First-principles data

DFT-r2SCAN predicts that interstitial hydrogen near the interface of nitridated SiO2 on 4H-polytype SiC(11-20) (0.2 Å into the 4H-SiC from interface 1, bonded to 1 N at charge +1, bonded to 1 Si at charge -1) (remark: one site in one model; one charge is only metastable; the same calculation in HSE06 missed its lab check) has a position of the +1/0 charge transition level relative to the valence-band maximum of 4H-SiC of 3.51 eV.